Within vdW-DF-cx, Ag2Hg2Sc2TeS5 (space group P1) is found to have a conduction-band effective mass of 0.29 m₀. Within MACE-MPA-0 (machine-learned potential), BeHgMg2Te4 (space group R3m) is found to have a G_VRH of 14.51 GPa, a modulus of elasticity (Hill average) of 38.96 GPa, a second-order elastic constant C11 of 61.83 GPa, a second-order elastic constant C12 of 31.40 GPa, a second-order elastic constant C13 of 26.08 GPa and a second-order elastic constant C33 of 81.54 GPa. Within DFT (LDA), Zr2N2Se (space group P63/mmc) (+1% biaxial strain in the (0001) plane, other dimensions held) is found to have a computed band gap E_g of 0.28 eV. Within r2SCAN+D3(BJ), CsRb5Cl2Br4 (space group C2/m) is found to have a conduction-band effective mass of 0.40 m₀. TaPtAl (space group I4mm) was studied in r2SCAN+D3(BJ), where its (ρλ)_ab equals 17.65 10⁻¹⁶ Ω m² and its ρλ along the c-axis equals 31.08 10⁻¹⁶ Ω m². CaAl2Te2Se2 (space group Pnc2) was studied in DFT-PBEsol, where its static dielectric constant κ equals 13.8. Within PET-OMAD-S (machine-learned potential), CaMg7Se8 (space group F-43m) is found to have a formation enthalpy of -1.26 eV/atom. LaPdGeN (space group P4/nmm) was studied in AM05 (remark: doubtful: it includes the strain energy of another functional's geometry), where its formation enthalpy equals -1.00 eV/atom. BaSrCaF6 (space group Imm2) was studied in r2SCAN+D3(BJ)-ATM (remark: doubtful), where its hole effective mass m_h* harmonically averaged over directions equals 3.976 m₀. Within SevenNet-l3i5 (machine-learned potential), Ti3C2Ge (space group P63/mmc) (+1.6% biaxial strain in the (0001) plane) is found to have an energy relative to the unstrained structure of 6.862 meV/atom and a direction-averaged in-plane stress σ_ip (positive for tension) of 5.350 GPa. Within LDA+U, CoNiTe2O2 (space group P4mm) (biaxial ε_∥ = -2.4%, (001) plane) is found to have a computed band gap E_g of 0.00 eV. CrRu2Ga (space group Fm-3m) was studied in DFT-PBEsol, where its magnetic moment per atom equals 0.29 μB per atom. Within DFT (LDA), HgCdC4N4S4 (space group I-4) is found to have a volume of 17.9 Å^3/atom. SnSi2 (space group I41/amd) was studied in DFT-PBEsol (remark: without LO-TO splitting), where its highest phonon wavenumber at q = 0 (without LO–TO splitting) equals 434 cm^-1. NbPdAl (space group P63/mmc) was studied in DFT-HSE06, where its computed band gap E_g equals 0.00 eV. ScYN2 (space group Pmmn) was studied in revPBE0+SOC, where its computed band gap E_g equals 1.64 eV. Within DFT-r2SCAN, Mo2Co3Pt (space group P-6m2) (remark: without LO-TO splitting) is found to have a highest phonon wavenumber at q = 0 (without LO–TO splitting) of 270 cm^-1. Within MACE-MPA-0 (machine-learned potential), K3H3BrCl2I3 (space group P1) is found to have a highest phonon frequency at q = 0 for the cell used in the calculation of 2073 cm^-1 and an excess enthalpy over a mechanical mixture of Pm KHClI and Pm KHBrI of 0.392 meV/atom. Within DFT-PBEsol, Cd3HgTe4 (space group R3m) (+1.5% uniaxial deformation along [1-100]) is found to have a volume of 34.4 Å^3/atom. Within MACE-MPA-0 (machine-learned potential), InGaAlAs3 (space group C2221) is found to have an elastic-constant Debye temperature T_D of 271.0 K. VRh2Pt (space group P4/mmm) was studied in DFT-r2SCAN, where its phonon contribution to the basal-plane electrical resistivity at 300 K equals 18.79 μΩ·cm, its c-axis ρ_e-ph at 300 K equals 20.25 μΩ·cm, its electron-phonon mass enhancement parameter λ equals 0.434 and its conduction-electron mean free path at 300 K equals 5.407 nm. Within DFT (LDA), La3AlC (space group Pm-3m) is found to have a formation enthalpy of -0.14 eV/atom. Ni5GaAs (space group P4/mmm) was studied in SevenNet-l3i5 (machine-learned potential), where its formation enthalpy equals -0.28 eV/atom. Ba2HgP2 (space group I4/mmm) was studied in DFT-PBEsol, where its bulk modulus equals 30 GPa.